Simulation summary

Compound  System  Method  Remark  Zinc-67 quadrupolar coupling C_Q [MHz]  EFG asymmetry parameter η
amorphous InGaZnO4 of low density (5.53 g/cm³)  Zn atom (neighbours O at 1.90, 1.99, 2.01 and 2.06 Å; nearest metal Ga at 2.73 Å; 2.07 Å from the defect) at an O vacancy (charge +2; the missing O was bonded to 1 In and 3 Zn; nearest metals Zn at 2.1 Å, In at 2.2 Å, Zn at 2.7 Å, Zn at 2.8 Å and Ga at 3.3 Å)  LAK on r²SCAN geometries  such values missed their lab check; a learned potential made the glass  -23.6  0.53